Computed values

| formula | case | method | remark | result |
|---|---|---|---|---|
| bare Ru(0001) surface | reaction Ru(dmbd)(CO)3 → C9H9O3Ru* + H* (by C-H scission; Ru(dmbd)(CO)3 = tricarbonyl(2,3-dimethylbutadiene)ruthenium) at a full inhibitor layer of acetylacetone (enol) (bound by Hacac → C5H7O2* + ½ H2; 2.5 per nm²), 1.57 nm² cell, gas at 10 Pa | transition-state theory on optB88-vdW//r2SCAN+rVV10 | not checked against measurements; an unconfirmed saddle; its electronic state is in doubt; with estimated vibrations | Arrhenius activation energy at 250 °C, relative to the adsorbed state 1.86 eV; decadic logarithm of the rate coefficient in s⁻¹ for reaction out of the adsorbed state at 250 °C -6.1; log10 of the reaction probability at 250 °C -16.6 |
| a-Si3N4 with 4.3 NH2/nm² and 4.3 NH/nm² | reaction [C11H19O2]* + RuO4 → [C11H19O2]O2RuO2* at a full inhibitor layer of 2,2,6,6-tetramethyl-3,5-heptanedione (enol) (bound by Hthd + NH2* → C11H19O2* + NH3; 1.7 per nm²), less one molecule per cell,, 1.16 nm² cell, gas at 10 Pa | transition-state theory on optB88-vdW//r2SCAN+rVV10 | not checked against measurements; its edge-sharing tetrahedra may be unusually reactive; one patch of a glass that a learned potential made; the reference layer relaxed to a lower form; the slab has a lower form; with estimated vibrations | Arrhenius activation energy at 250 °C, relative to the adsorbed state 0.50 eV; decadic logarithm of the rate coefficient in s⁻¹ for reaction out of the adsorbed state at 250 °C 7.2; log10 of the backward rate constant (s⁻¹) at 250 °C 4.4; log10 of the forward rate per site in s⁻¹ at 250 °C, ignoring the reverse reaction 3.5 |
| a-SiO2 with an OH site density of 4.1 sites/nm² | reaction Mo(CO)6 → Mo(CO)5* + CO at a full inhibitor layer of methanesulfonic acid (bound by MeSO3H + OH* → CH3SO3* + H2O; 3.4 per nm²), less one molecule per cell,, 1.45 nm² cell, gas at 10 Pa | transition-state theory on r2SCAN+rVV10 | not checked against measurements; one patch of a glass that a learned potential made; the slab has a lower form; with estimated vibrations | Arrhenius activation energy at 250 °C, relative to the adsorbed state 1.49 eV; log10 A (s⁻¹), reaction from the adsorbed state, 250 °C 13.1; decadic logarithm of the rate coefficient in s⁻¹ for reaction out of the adsorbed state at 250 °C -1.3; log10 of the backward rate constant (s⁻¹) at 250 °C 11.6; EA (Arrhenius) for volatile product desorption at 250 °C 0.15 eV; log10(A_des / s⁻¹) for the gaseous product at 250 °C 13.5 |
| bare W(110) surface | reaction HfCp(NMe2)3 → C11H22HfN3* + H* (by C-H scission; HfCp(NMe2)3 = (cyclopentadienyl)tris(dimethylamido)hafnium) at a full inhibitor layer of (dimethylamino)trimethylsilane (bound by SiMe3(NMe2) → SiC5H14N* + ½ H2; 2.0 per nm²), 1.48 nm² cell, gas at 10 Pa | transition-state theory on optB88-vdW//r2SCAN+rVV10 | not checked against measurements; the inhibitors move aside, over an unknown barrier; with estimated vibrations | Arrhenius activation energy at 250 °C, relative to the adsorbed state 1.18 eV; decadic logarithm of the rate coefficient in s⁻¹ for reaction out of the adsorbed state at 250 °C -3.1; log10 of the backward rate constant (s⁻¹) at 250 °C 4.1; log10 of the reaction probability at 250 °C -14.6 |
| a-HfO2 with an OH site density of 6.7 sites/nm² | reaction Ru(tmm)(CO)3 → Ru(tmm)(CO)2* + CO (Ru(tmm)(CO)3 = tricarbonyl(trimethylenemethane)ruthenium) at a full inhibitor layer of 3-hexyne (bound by hexyne + H* → C6H11*; 2.5 per nm²), less one molecule per cell,, 1.19 nm² cell, gas at 10 Pa | transition-state theory on r2SCAN+rVV10 | not checked against measurements; one patch of a glass that a learned potential made; with estimated vibrations | Arrhenius activation energy at 250 °C, relative to the adsorbed state 2.02 eV; log10 A (s⁻¹), reaction from the adsorbed state, 250 °C 13.2; decadic logarithm of the rate coefficient in s⁻¹ for reaction out of the adsorbed state at 250 °C -6.2; log10 of the backward rate constant (s⁻¹) at 250 °C 10.9; log10 of the reaction probability at 250 °C -17.3 |
| amorphous Al2O3 with 7.2 OH per nm² | reaction O-H* + MoO2Cl2 → O-MoO2Cl* + HCl at a full inhibitor layer of hexafluoroacetylacetone (enol) (bound by Hhfac + OH* → C5HO2F6* + H2O; 2.7 per nm²), 1.11 nm² cell, gas at 10 Pa | transition-state theory on r2SCAN+rVV10 | not checked against measurements; one patch of a glass that a learned potential made; the slab has a lower form; with estimated vibrations | Arrhenius activation energy at 400 °C, relative to the adsorbed state 1.06 eV; log10 A (s⁻¹), reaction from the adsorbed state, 400 °C 11.6; decadic logarithm of the rate coefficient in s⁻¹ for reaction out of the adsorbed state at 400 °C 3.7; log10 of the backward rate constant (s⁻¹) at 400 °C 9.0; log10 of the reaction probability at 400 °C -10.2 |
| bare Mo(110) | reaction SiH3(NiPr2) → SiH2(NiPr2)* + H* (SiH3(NiPr2) = (diisopropylamino)silane) at a full inhibitor layer of butanethiol (bound by BuSH → C4H9S* + ½ H2; 5.9 per nm²), less one molecule per cell,, 1.54 nm² cell, gas at 10 Pa | transition-state theory on r2SCAN+rVV10 | not checked against measurements; from a constrained structure, not a true saddle; the top may be a constrained point on the way into the layer; with estimated vibrations | Arrhenius activation energy at 250 °C, relative to the adsorbed state 1.14 eV; log10 A (s⁻¹), reaction from the adsorbed state, 250 °C 12.1; decadic logarithm of the rate coefficient in s⁻¹ for reaction out of the adsorbed state at 250 °C 1.0; log10 of the reaction probability at 250 °C -13.9 |
| TiN (100), bare | reaction MoO2Cl2 → MoO2Cl* + Cl* at a full inhibitor layer of ethanethiol (bound by EtSH → C2H5S* + ½ H2; 5.0 per nm²), less one molecule per cell,, 1.78 nm² cell, gas at 10 Pa | transition-state theory on r2SCAN+rVV10 | not checked against measurements; from a constrained structure, not a true saddle; its electronic state is in doubt; the inhibitors move aside, over an unknown barrier; with estimated vibrations | Arrhenius activation energy at 400 °C, relative to the adsorbed state 0.86 eV; log10 A (s⁻¹), reaction from the adsorbed state, 400 °C 13.2; decadic logarithm of the rate coefficient in s⁻¹ for reaction out of the adsorbed state at 400 °C 6.8; log10 of the forward rate per site in s⁻¹ at 400 °C, ignoring the reverse reaction 4.2 |